Task: estimate the r²SCAN+rVV10 result for the reaction O-Ta(NMe2)4* + H2O + H2O → O-Ta(NMe2)3(OH)* + HNMe2 + H2O (co-reactant's ligand exchange; following O-H* + Ta(NMe2)5 → O-Ta(NMe2)4* + HNMe2; the grafted Ta is bonded to one O of the surface) on α-cristobalite SiO2(101) with 4.9 single silanols per nm² (1.63 nm² cell).
Answer: saddle-point imaginary-mode frequency (lower bound) 363 cm⁻¹